Computed values

Crystal; Space group; Functional; Strongest infrared line [cm-1]; Strongest infrared line's intensity [km/mol]; Total infrared intensity [km/mol]; Highest polar longitudinal frequency [cm-1]
CsNbO3; #14; r²SCAN; 496; 651; 4388; 870